DFT results

DFT-LDA gives a sheet of Ge2BiSb3Te8 in Pm (2 layers) (remark: doubtful) an electron work function of 5.20 eV. GGA-PBEsol predicts that the (010) face of Ta$_3$CN$_2$ in Amm2 (18.3 Å film) has an electron work function of 4.48 eV. r²SCAN gives the (11-20) surface of ZrTiC2 in R-3m (4.8 Å film) an electron work function of 3.69 eV. DFT-LDA gives a sheet of 1T-platinum(IV) selenide in P-3m1 (4 layers) (remark: doubtful) an electron work function of 4.98 eV. GGA-PBE predicts that the (010) face of Pt$_2$GeSi in Pmc2$_1$ (18.3 Å film) has an electron work function of 4.61 eV. DFT-LDA gives the (110) face of WMoN in I4$_1$md (4.5 Å film) an electron work function of 4.49 eV. DFT-LDA predicts that the (010) face of PtNiGeSi in P2$_1$/m (7.1 Å film) has an electron work function of 5.01 eV. GGA-PBEsol gives the (110) face of bcc wolfram (13.4 Å film) an electron work function of 4.94 eV. In experiments on it, the work function is 5.25 eV ((110) face, clean surface before Cs exposure). AM05 predicts that the (11-20) face of palladium monoselenide in P6$_3$/mmc (7.6 Å film) has an electron work function of 5.19 eV. GGA-PBE predicts that the (001) face of Ni$_2$GeSi in P2$_1$ (9.4 Å film) has an electron work function of 4.50 eV. GGA-PBEsol predicts that the (11-20) surface of CrMo3C2N2 in P-6m2 (4.2 Å film) (remark: doubtful) has an electron work function of 4.15 eV. GGA-PBEsol gives a (010) film of FeNiB (about 8 Å thick ({100} on the underlying tetragonal axes), with Mn for the outermost Fe) an electron work function of 3.91 eV. PBEsol+SOC gives a (001) film of WMo (about 13 Å thick ({110} on the underlying cubic axes), with Nb for the outermost Mo) an electron work function of 4.70 eV. rev-vdW-DF2 gives a sheet of CdI2-type FeBr2 in P-3m1 (4 layers) an electron work function of 5.42 eV. GGA-PBE gives the (110) face of B2 TiZn in Pm-3m (10.9 Å film) an electron work function of 4.25 eV. GGA-PBEsol gives the (110) face of CrCo in P4/mmm (8.6 Å film) (remark: doubtful) an electron work function of 4.70 eV. GGA-PBE predicts that the (001) face of Nb$_2$MnSi$_6$ in C222 (6.5 Å film) has an electron work function of 3.82 eV. GGA-PBE gives a sheet of ReCrO6 an electron work function of 6.61 eV. GGA-PBE gives the (11-20) face of IrAl$_3$ in P6$_3$/mmc (6.4 Å film) an electron work function of 4.53 eV. GGA-PBE gives the (11-20) face of Sn$_2$SeTe in R-3m (6.5 Å film) an electron work function of 4.07 eV. GGA-PBE gives the (11-20) face of ZrTaCN in P3m1 (6.3 Å film) an electron work function of 3.65 eV. r²SCAN gives the (10-10) face of PtZnSn$_2$ in P-3m1 (15.2 Å film) an electron work function of 4.41 eV. GGA-PBEsol gives a (0001) film of ruthenium metal (about 13 Å thick, with Fe for the outermost Ru) an electron work function of 4.58 eV. r²SCAN predicts that the (100) face of WMoSi$_4$ in Cmmm (11.4 Å film) has an electron work function of 4.17 eV.